La2PtZn5 (Cmcm, orthorhombic) by r²SCAN → unscreened Drude plasma energy 3.10 eV, smallest principal Drude plasma energy ħω_p 2.40 eV, lowest plasmon energy 12.70 eV, plasmonic FOM (−Re ε/Im ε) at 633 nm 0.63, solar absorptance at zero transmittance 33 %, luminous transmittance T_lum for a 10 nm thin film 30 %
RhSi2Ti2 (C2/m, monoclinic) by r²SCAN → theoretical VBM–CBM gap 0.0 eV
Bi2MoTi6 (P-62m, hexagonal) by r²SCAN → ⟨V_Bader⟩(Ti) 13.5 Å3, ⟨V_Bader⟩(Mo) 28.0 Å3, ⟨V_Bader⟩(Bi) 31.6 Å3
Br2Cs2NpSe2 (I4/mmm, tetragonal) by r2SCAN+rVV10 → formation enthalpy -1.8 eV atom⁻¹
Al2Cu5Zn (I4/mmm, tetragonal) by r²SCAN → unscreened Drude plasma energy 8.26 eV, smallest principal Drude plasma energy ħω_p 8.19 eV, lowest plasmon energy 15.45 eV, plasmonic FOM (−Re ε/Im ε) at 633 nm 1.1, solar absorptance at zero transmittance 26 %, luminous transmittance T_lum for a 10 nm thin film 37 %
Cu3Ge4InSr2 (P-4m2, tetragonal) by r²SCAN → avg. Bader charge (Sr) 1.38 e, avg. Bader charge (Cu) -0.23 e, avg. Bader charge (In) 0.27 e, avg. Bader charge (Ge) -0.58 e
Ba3Cu3O12Sc4 (I4/mcm, tetragonal) by r2SCAN+U → mean atomic volume 14 A^3/atom
B2H4Li2O8 (P21/c, monoclinic) by r2SCAN+rVV10 → H 1s PDOS per atom integrated over occupied states 0.4, barycentre of the filled part of the H 1s band referenced to the valence band edge E_v -6.84 eV, B 2p PDOS per atom integrated over occupied states 1.0, barycentre of the filled part of the B 2p band referenced to the valence band edge E_v -5.85 eV, O 2p PDOS per atom integrated over occupied states 4.7, barycentre of the filled part of the O 2p band referenced to the valence band edge E_v -3.60 eV